DFT results

[ωB97X-D3(BJ)] gaseous YH(NEtMe)2, name: bis(ethylmethylamido)hydridoyttrium: Y(center)–H(ligand) distance = 2.033 Å, shortest center-to-ligand Y-N distance = 2.133 Å, longest center-to-ligand Y–N distance = 2.138 Å, minimum H-Y-N angle = 117 °, largest hydrogen–yttrium–nitrogen bond angle = 118 °, bond angle ∠(N–Y–N) = 125 °